## Ti₂VC₃ [P6₃/mmc], (20-21) facet
DFT-PBEsol results
remark: perhaps lowered by a distortion
surface energy: 2.60 J/m2

## BaLa₂Th(BO₃)₄ [P-1], (01-1) facet
DFT-r2SCAN results
surface energy: 0.69 J/m2

## CuAgP₄ [Pc], (111) facet
DFT-r2SCAN results
remark: may be polar
surface energy: 0.64 J/m2

## NaTaO3 [R-3c], (10-14) surface
DFT-r2SCAN results
surface energy: 1.23 J/m2

## Si4C4O [P-3m1], (10-10) surface
DFT-r2SCAN results
surface energy: 2.62 J/m2

## KPrSnTeSe₂ [P3m1], (11-20) facet
r2SCAN+rVV10 results
surface energy: 0.65 J/m2

## Cs₂KSbF₆ [I4/m], (110) facet
r2SCAN+rVV10 results
surface energy: 0.12 J/m2

## Ni₂Be₂Si [P3m1], (11-22) facet, non-spin-polarized
DFT-r2SCAN results
surface energy: 2.21 J/m2